According to DFT (r2SCAN), K2Pt2Ge (space group Immm) has an electronic DOS g(E_F) of 0.434 per eV per atom. According to DFT (r2SCAN), Ti2V2W3Zn (space group P4mm) has an electronic DOS g(E_F) of 0.88 per eV per atom. According to r2SCAN+D4, AgAuSe (space group Fddd) has an electronic DOS g(E_F) of 0.01 per eV per atom. At the r2SCAN+D4 level, F24Ge4Hg9Y2 (space group P-1) shows an electronic DOS g(E_F) of 0.054 per eV per atom. According to DFT (r2SCAN), lanthanum disilicide (space group P6/mmm) has an electronic DOS g(E_F) of 0.723 per eV per atom.